Simulation summary

a-InGaZnO4 (cooling rate 270 K/ps), O atom (bonded to 1 In and 2 Ga at 1.83 to 2.17 Å), defect-free, melt-quenched sample 6; DFT (r2SCAN) (remark: such values missed their lab check; a learned potential made the glass); ¹⁷O NMR quadrupolar coupling parameter C_Q 4.43 MHz; EFG tensor asymmetry 0.55